Simulation summary

crystal, case, functional, remark, quadrupole coupling C_Q of ⁷¹Ga [MHz]
InGaZnO4 with an amorphous structure, "Ga atom (bonded to 5 O at 1.83 to 2.08 Å), quenched sample no. 4, free of defects", HSE06 on r2SCAN geometries, such values missed their lab check; a learned potential made the glass, 15.9